First-principles data

We ran r²SCAN on BaSr2Hf6N9 in P-31m (anion: N) and found that its hydrolysis energy (forming NH$_{3}$) is -3.04 eV per H₂O.